DFT results

With r2SCAN+rVV10, we obtain for a Ni3In4(110) slab (C2/m) (film 11.6 angstroms in thickness) (remark: doubtful: it includes the strain energy of another functional's geometry) a surface energy of 1.4 J/m².
Calculations on rocksalt SnSe (Fm-3m) with PET-MAD-S 1.6 (machine-learned potential) yield a shear modulus (Hill average) of 25.99 GPa, a Young's modulus (Hill average) of 66.53 GPa, an elastic constant C11 of 118.0 GPa, an elastic constant C12 of 16.65 GPa, an elastic constant C44 of 16.04 GPa and a Poisson's ratio (Hill average) of 0.280. Experimentally, SnSe (α, Pnma) has a shear modulus of 16 GPa, a Young's modulus of 39 GPa and a Poisson's ratio of 0.22.
With PET-OMat-S (machine-learned potential), we obtain for YGeS (P4/nmm) a formation energy of -1.4 eV per atom.
With HISS, we obtain for a Zr8Sn(110) slab (I4/mmm) (film 20.4 angstroms in thickness) a calculated band gap of 0.0 eV.
With r²SCAN, we obtain for a neutral tin antisite on the molybdenum site (Sn_Mo) in MoSn5 (I4/mcm) (24-atom simulation cell, Mo-rich chemical potentials) a formation energy of 2.8 eV.
With PBEsol+DMFT, we obtain for a FeCr2S4(001) slab (C2/m) (film 15.3 angstroms in thickness) a calculated band gap of 0.0 eV.
With HSE12, we obtain for Zr3Ta4C7 (C2/m) a density of states within about 0.4 eV of the Fermi level of 0.196 states/eV per atom.
Calculations on the (110) surface of VRu3Si2 (P4/mmm) (4.1 Å film) with GGA-PBEsol yield a mean distance to the nearest neighbour of 2.471 Å, a distance between the film's outermost nuclei of 2.091 Å and a shortest distance between two atoms of 2.444 Å.
Calculations on a beta-NaFeO2-type CdGeN2(010) slab (film 13.7 angstroms in thickness) with r2SCAN+SOC (remark: doubtful: it includes the strain energy of another functional's geometry) yield a surface energy of 1.6 J/m².
Calculations on ordered TaSe1.5S1.5 (Pm) with r2SCAN+rVV10 yield a density of states within about 0.4 eV of the Fermi level of 0.174 states/eV per atom.
With HSE, we obtain for As substituting for Te (next to 2 Cd and 2 Zn) in CdZn3Se2Te2 (Amm2) (1 in 8) a calculated widest gap near the Fermi level of 1.161 eV and a calculated gap between filled and empty levels of 0.000 eV.
Calculations on Si substituting for As (next to 2 Hf, 4 Pd and 1 Ti) in Hf2TiPd4As4 (Pm) (1 in 16) with HSE yield a substitution energy of 0.7 eV.
With DFT-LDA, we obtain for Ta2WMn (Pmma) a density of states within about 0.2 eV of the Fermi level of 0.557 states/eV per atom.
With SG4, we obtain for a neutral silver antisite on the lanthanum site (Ag_La) (next to 3 Ag and 4 Ni) in La2NiAg (P21/m) (calculated in a cell of 32 atoms) a density of states within about 0.4 eV of the Fermi level of 0.872 states/eV per atom.
With mBEEF, we obtain for the (010) surface of Sc5HfZn6 (Cmmm) (14.0 Å film) (remark: doubtful: it includes the strain energy of another functional's geometry) a surface energy of 1.4 J/m².
With r2SCAN+D3(BJ)-ATM+SOC, we obtain for a neutral gallium antisite on the lanthanum site (Ga_La) in La4AgGa (P4/mcc) (24-atom supercell, elemental reference states) a formation energy of -0.2 eV.